DFT results

AuPd₅(100) surface in #12, 11.3 Å slab
functional: AM05
density of states within about 0.2 eV of the Fermi energy: 1.988 states/eV per atom

As₅BiY₆(010) surface in #12, 18.6 Å slab
functional: optB88-vdW
density of states within about 0.2 eV of the Fermi energy: 0.181 states/eV per atom

LuPb2 in I4/mmm, (100) surface, 9.6 Å film
functional: DFT-PBEsol
density of states within about 0.2 eV of the Fermi energy: 0.951 states/eV per atom

Hf2ZnN in R-3m
functional: vdW-DF3-opt1
density of states within about 0.2 eV of the Fermi energy: 0.419 states/eV per atom
avg. Fermi velocity v_F: 4.352 10⁵ m/s

MgNi₂P₂(100) surface in #139, 5.7 Å slab
functional: DFT (r2SCAN)
density of states within about 0.2 eV of the Fermi energy: 0.423 states/eV per atom

RuTaZr(110) surface in #107, 11.3 Å slab
functional: hybrid DFT (HSE06)
density of states within about 0.2 eV of the Fermi energy: 0.610 states/eV per atom

Hf₃Ir₂Mn in #123
functional: DFT-PBEsol
density of states within about 0.2 eV of the Fermi energy: 0.429 states/eV per atom

AgAu₂SrZn₂(101̄0) surface in #164, 3.9 Å slab
functional: DFT (r2SCAN)
remark: doubtful
density of states within about 0.2 eV of the Fermi energy: 0.215 states/eV per atom